Computed values

We ran DFT-HSE06 on Nb_{Ta} in A15 Ta₃Au (1 out of 24) (remark: doubtful: the average over energy may be far from the value at the Fermi level itself, and can even change the other way) and found that its density of electronic states g(E) within roughly 0.4 eV on either side of the Fermi level is 0.894 states/eV per atom.
When LiZrCu3Au (R3m) is calculated with DFT (LDA) (remark: doubtful: it includes the strain energy of another functional's geometry), the energy of mixing ΔE_mix (reference states: LiZrCu₄ and LiZrAu₄, both in space group F4̄3m) is -53.59 meV/atom.
When Cr₈BC₃ (P422, tetragonal) is calculated with SevenNet-l3i5 (machine-learned potential), the G_VRH is 136.7 GPa, the Hill-averaged Young's modulus is 355.5 GPa, the maximum phonon frequency at Γ (simulation cell) is 576.9 cm⁻¹, the energy of mixing ΔE_mix (reference states: Cr₂B and Cr₂C, both in space group I4/mcm) is 7.219 meV/atom, the polycrystalline Poisson's ratio ν (Hill average) is 0.300 and the polycrystalline longitudinal elastic wave velocity vl is 8.263 km s⁻¹.
When the (110) face of Nb₅WMn₄ intermetallic (P4/mmm, tetragonal) (8.7 Å thick film) is calculated with optB88-vdW, the density of electronic states g(E) within roughly 0.2 eV on either side of the Fermi level is 0.871 states/eV per atom, the electron spin polarization in an energy window around EF is -18.86 % and the highest spin magnetic moment among all atomic sites is 2.386 Bohr magnetons.
We ran DFT-r2SCAN on Hfᵢ× in MgHfO₃ (magnesium hafnate) (R3̄, rhombohedral) (40-atom simulation cell) and found that its total magnetization of the cell is 2 Bohr magnetons.
When hafnium gallium nitride (Hf₃GaN₂) (P6₃/mmc, hexagonal) is calculated with DFT-PBEsol, the density of electronic states g(E) within roughly 0.4 eV on either side of the Fermi level is 0.381 states/eV per atom, the G_VRH is 126.8 GPa, the Hill-averaged Young's modulus is 313.4 GPa, the second-order elastic constant C11 is 369.5 GPa, the second-order elastic constant C12 is 105.5 GPa and the second-order elastic constant C13 is 129.1 GPa.
We ran HSE03 on neutral vanadium on the palladium site in VPt₂Pd intermetallic (P4/mmm, tetragonal) (32-atom simulation cell) and found that its density of electronic states g(E) within roughly 0.4 eV on either side of the Fermi level is 0.444 states/eV per atom, its electron spin polarization in an energy window around EF is 27.49 %, its total magnetization of the cell is 16.41 Bohr magnetons and its highest spin magnetic moment among all atomic sites is 1.944 Bohr magnetons.
When Zr_{Ta} (next to 7 Mo and 7 Ta) in Ta₃Mo₂ intermetallic (R3̄m, rhombohedral) (1 out of 21) is calculated with r²SCAN+D3(BJ)-ATM, the density of electronic states g(E) within roughly 0.4 eV on either side of the Fermi level is 0.750 states/eV per atom.
We ran DFT-r2SCAN on the (010) face of magnesium cadmium zinc telluride (MgCdZnTe₃) (Imm2, orthorhombic) (8.9 Å thick film) and found that its IP is 5.69 eV.
When the (001) face of K2NiF4-type potassium tetrafluorocobaltate(II) (19.6 Å thick film) is calculated with MS-B86bl, the net magnetization is 0.43 Bohr magnetons per atom.
When ordered In₀.₆Ga₀.₄As₀.₆Sb₀.₄ (100) (Imm2, orthorhombic) (8.6 Å thick film) is calculated with r²SCAN+D3(BJ)+SOC (remark: doubtful: it includes the strain energy of another functional's geometry), the E_surf is 0.60 J/m2.
When Sn_{Sb} in ordered Sc₂As₀.₅Sb₀.₅Bi (P2/m, monoclinic) (1 out of 4) is calculated with DFT-PBEsol, the substitution energy is 1.03 eV.